one Ta atom on free-standing monolayer 1H-MoS2 with two S vacancies, one in each face and as close as they can be, at 4% biaxial tension, where it lands, in a periodic sheet of 79 atoms; HSE06+rVV10 on r²SCAN+rVV10 geometries; top filled electronic level, measured from the vacuum level on the side where the atom sits -5.91 eV; LUMO energy relative to the vacuum level on the atom's side -4.78 eV
α-cristobalite SiO2(101) slab with a surface Cl density of 4.9 atoms/nm², surface Cl atom (bonded to Al of the adsorbate; 0.6 Å above the adsorbate-free surface's top heavy atom) beside reacted AlMe2Cl (split into CH3AlCl2 (with Cl from the slab, on Cl) and CH3 (on Si)), at a coverage of 0.61/nm²; r²SCAN ΔSCF on r²SCAN+rVV10 geometries (remark: its lab check passed, but had no case like this; other products may be lower); BE(Cl 2p3/2) relative to E_vac of the surface prior to adsorption (single-line experimental calibration) 204.61 eV
baddeleyite (zirconium oxide), Ir_Zr, charge +1, spin 1, about C1 symmetry, nucleus: Zr with 7 O at 2.04 to 2.39 Å, 3.37 Å from the atom with the most spin; DD-PBE0 on HSE06 geometries (remark: hardly checked against measurements for such a metal; the ground state is unsure; the isotropic part lacks core polarization); axial hyperfine parameter b of ⁹¹Zr (defined by A∥ = a + 2b) -1.07 MHz
Si2H6* → SiH3SiH2* + H* elementary reaction on Si-terminated IrSi ((011) facet, axes b < a < c) with an Si precoverage of 7.6 per nm², surface cell area 1.57 nm²; r²SCAN+rVV10//rev-vdW-DF2 (remark: the same calculation in rev-vdW-DF2 missed its lab check on clean surfaces' barriers); E_TS − E_IS, with the adsorbed reactant as initial state 0.13 eV; reverse barrier referenced to the products adsorbed separately 1.43 eV; apparent activation energy relative to the gas-phase reactant -0.33 eV